Computed values

| crystal | symmetry | system | theory | result |
|---|---|---|---|---|
| triclinic Ta2N2SO | P-1, #2 | - | MACE-MPA-0 (machine-learned potential) | enthalpy of formation -1.39 eV atom⁻¹ |
| orthorhombic SnCdAg2Se2Te2 | Aem2, #39 | - | PBEsol | average DOS within approximately ±0.4 eV of the Fermi level 0.292 states/eV per atom; energy relative to the ordered Fmm2 structure 49.27 meV/atom |
| Y2Ni4AlGe3 | P-4m2 | +1.5% uniaxial strain along [100] | r2SCAN | lattice constant c 9.772 Å; calculated density 6.891 g cm⁻³; mean nearest-neighbor separation 2.495 Å; shortest Y–neighbor distance in the first coordination shell 3.068 Å; distance from yttrium to the furthest atom in its first coordination sphere 3.206 Å; mean ε_trans -0.436 % |
| Cs2KZrOF5 | I4mm | - | LDA | electron effective mass 0.48 m₀ |